Task: estimate the HSE06 ΔSCF on r2SCAN geometries result for an O atom (neighbours Ga at 1.82 Å (which has 4 O), Zn at 1.96 Å (4 O), Zn at 1.97 Å (4 O)) in a-GaZnO (Ga:Zn = 1:5) (no defects, quench #4) (remark: not checked against measurements; a learned potential made the glass).
Answer: XPS chemical shift ΔE_b of the O 1s level relative to its mean in the defect-free film -0.01 eV

Task: estimate the LAK ΔSCF on r2SCAN geometries result for an O atom (neighbours In at 2.01 Å (which has 5 O), In at 2.05 Å (5 O), In at 2.09 Å (5 O); 2.54 Å from the defect) at an O vacancy with one H 2.9 Å away (charge -1; as H on metal; the missing O was bonded to 2 In, 1 Ga and 1 Zn; the metals nearest to the vacant site are In at 1.4 Å, Ga at 1.7 Å, In at 2.5 Å, Zn at 2.5 Å and In at 3.6 Å) in In-Ga-Zn oxide (amorphous, 3:1:1 metal atomic ratio) (remark: not checked against measurements; a learned potential made the glass; metals trap two of the electrons, and in HSE06 such forms are almost never as stable as charge +1; without the cell's charged background, about 0.2 eV higher per unit of positive charge).
Answer: XPS chemical shift ΔE_b of the O 1s level relative to its mean in the defect-free film -0.63 eV

Q: What does LAK ΔSCF on r2SCAN geometries give for an O atom (neighbours Ga at 1.79 Å (which has 4 O), Ga at 1.91 Å (5 O), In at 2.11 Å (5 O), In at 2.51 Å (6 O); 2.61 Å from the defect) at interstitial H (charge -1; as H on metal; nearest metals Ga at 1.6 Å, In at 2.5 Å, Ga at 2.7 Å, Ga at 2.8 Å and In at 3.5 Å) in amorphous In-Ga oxide (In:Ga = 1:2) (remark: not checked against measurements; a learned potential made the glass; usually not the lowest form at this charge; includes a lasting rearrangement of the glass; without the cell's charged background, about 0.2 eV higher per unit of positive charge)?
A: The XPS chemical shift ΔE_b of the O 1s level relative to its mean in the defect-free film is 0.24 eV.

Q: What does HSE06 ΔSCF on r2SCAN+rVV10 geometries give for an O atom (bonded to Mo, and to In of the surface) of intact adsorbed MoO2Cl2 on pristine bixbyite-type In₂O₃(111) (at a coverage of 0.56/nm²) (remark: not checked against measurements; at best metastable, as a reacted form is lower; less sure, as electrons probably drifted into a level that the hole pulls down)?
A: The O 1s core-electron binding energy shift (ΔCEBE) relative to O bound to Mo in an isolated MoO₂Cl₂ molecule is -1.91 eV.